Computed values

| crystal | system | method | remark | ¹⁷O C_Q [MHz] | asymmetry η_Q of the quadrupole coupling tensor |
|---|---|---|---|---|---|
| amorphous InGaZnO4 (cooled at 3 K/ps) | O atom (bonded to 3 In and 1 Ga at 1.85 to 2.30 Å), defect-free, quenched sample 8 | r²SCAN | such values missed their lab check; a learned potential made the glass | -3.19 | 0.10 |